Simulation summary

Ba1 Hg2 (space group Imma, #74), (110) surface, 10.8 Å thick film by r2SCAN => calculated bandgap energy 0.00 eV
Br1 I1 S2 Zr1 (space group P-1, #2), 2D sheet, N = 2 layers by HSE06+D3 => calculated bandgap energy 2.35 eV
Al2 Co1 Hf1 (space group Cmcm, #63), (001) surface, 6.6 Å thick film by HISS => calculated bandgap energy 0.00 eV
Co2 Ge8 Ni1 Pd1 (space group C2, #5) by r2SCAN => calculated bandgap energy 0.00 eV
Cd3 Mg2 Se1 Te4 (space group R3m, #160), (11-20) surface, 6.8 Å thick film by TASK => calculated bandgap energy 2.94 eV
Ge2 Sn1 (space group Imma, #74), (001) surface, 6.0 Å thick hydrogen-passivated film by HSE06 => calculated bandgap energy 1.37 eV
Sr2Mg2Zn3CuSi4 (space group Cm) by HSE06 => calculated bandgap energy 0.00 eV
In1 Mn5 Ti3 (space group Imm2, #44) by r2SCAN => calculated bandgap energy 0.00 eV
Ag3 F6 K1 (space group Cmmm, #65) by r2SCAN => calculated bandgap energy 0.00 eV
Ge1 Pt1 Si2 Zr2 (space group Pmn2_1, #31), (100) surface, 4.0 Å thick film by HSEsol => calculated bandgap energy 0.00 eV
dimagnesium tricarbide (Mg2C3) (space group C2/m, #12), (100) surface, 18.6 Å thick film by r2SCAN+D3(BJ) => calculated bandgap energy 1.10 eV
Ca1 Ga1 Zn3 (space group I4mm, #107), (100) surface, 6.3 Å thick film by HISS => calculated bandgap energy 0.00 eV